Computed values

According to optPBE-vdW, Ta2CrMn3 (No. 166) has a density of states within about 0.4 eV of the Fermi level of 1.210 states/eV per atom, a spin polarisation near the Fermi level of 10.80 % and a largest spin moment on one atom of 1.208 μB. At the r²SCAN level, Hf2Co7NiGa6 (Fmm2) shows a density of states within about 0.4 eV of the Fermi level of 0.630 states/eV per atom and an energy of mixing from HfCo4Ga3 and HfNi4Ga3 in the P4/mmm structure of 6.789 meV/atom. According to TM, HfNiCuIn (No. 164) has a density of states within about 0.4 eV of the Fermi level of 0.524 states/eV per atom. According to HSEsol, a Ga_B center (3-fold site) in Ti3B4 (No. 12) (1 in 20) has a density of states within about 0.4 eV of the Fermi level of 0.247 states/eV per atom. At the r2SCAN+D3(BJ)-ATM level, Nb2AlC MAX phase shows a density of states within about 0.4 eV of the Fermi level of 0.334 states/eV per atom. According to rev-vdW-DF2, La3TiSb5 (No. 193) has a density of states within about 0.4 eV of the Fermi level of 0.375 states/eV per atom. At the r²SCAN level, NiPtS2 (No. 98) shows a density of states within about 0.4 eV of the Fermi level of 0.363 states/eV per atom and an energy of mixing from PtS and NiS in the P42/mmc structure of 13.37 meV/atom. According to AM05, a neutral N vacancy in CrNiN2 (I-42d) (32-atom cell) has a density of states within about 0.4 eV of the Fermi level of 0.659 states/eV per atom, a spin polarisation near the Fermi level of 13.32 %, a net spin moment of the cell of 2.777 μB and a largest spin moment on one atom of 1.074 μB. According to HSE, Pd14SnSb (No. 123) has a density of states within about 0.4 eV of the Fermi level of 0.568 states/eV per atom. At the GGA-PBEsol level, Sr substituting for Ba in BaPd5 (P6/mmm) (1 in 6) shows a density of states within about 0.4 eV of the Fermi level of 0.863 states/eV per atom. According to GGA-PBEsol, a neutral O interstitial in Y3ScIr4 (P4/mmm) (32-atom cell) has a density of states within about 0.4 eV of the Fermi level of 0.390 states/eV per atom. According to LDA (VWN), La2Rh3Al (No. 166) has a density of states within about 0.4 eV of the Fermi level of 0.442 states/eV per atom.